HSE06 with spin–orbit coupling predicts that electron transport in trigonal diyttrium dioxide sulfide has a highest power factor normalised by the relaxation time at 300 K of 6.7 ×10¹⁰ W/(m K² s), a highest power factor normalised by the relaxation time at 600 K of 22 ×10¹⁰ W/(m K² s) and a highest power factor normalised by the relaxation time at 900 K of 42 ×10¹⁰ W/(m K² s).

r²SCAN with spin–orbit coupling gives holes in Zn$_2$InSbO$_6$ [R3] a highest power factor normalised by the relaxation time at 300 K of 21 ×10¹⁰ W/(m K² s), a highest power factor normalised by the relaxation time at 600 K of 31 ×10¹⁰ W/(m K² s) and a highest power factor normalised by the relaxation time at 900 K of 31 ×10¹⁰ W/(m K² s).

HSE06 with spin–orbit coupling predicts that holes in cubic trizirconium tetranitride has a maximum S²σ/τ at 300 K for abs(S) ≥ 100 μV/K of 9.3 ×10¹⁰ W/(m K² s).

HSE06 with spin–orbit coupling predicts that holes in Ba2Ta2O7 [Imma] has a highest power factor normalised by the relaxation time at 300 K of 13 ×10¹⁰ W/(m K² s), a highest power factor normalised by the relaxation time at 600 K of 18 ×10¹⁰ W/(m K² s) and a highest power factor normalised by the relaxation time at 900 K of 22 ×10¹⁰ W/(m K² s).